Calculated properties

AlN (aluminum nitride), diffusion of interstitial bromine, singly negative
functional: HSE06
remark: r2SCAN's barrier changed by +0.30 eV from the smaller supercell to the larger, so it may not be converged in the cell's size
migration barrier within the (0 0 1) plane: 1.22 eV

α-quartz silica, vacancy-assisted diffusion of substitutional sulfur on oxygen sites, doubly positive
functional: r2SCAN
remark: r2SCAN's barrier changed by +0.54 eV from the smaller supercell to the larger, so it may not be converged in the cell's size; The r2SCAN search in 72 sites also met a path whose top is at only about 2.7 eV; The lowest form's or the saddle's largest moves, in the smaller cell and then in HSE06, add up to over 0.8 Å, so HSE06's value is less sure
3D migration energy barrier E$_{m}$: 3.58 eV
maximum saddle-point energy of jumps in which the solute moves: 3.58 eV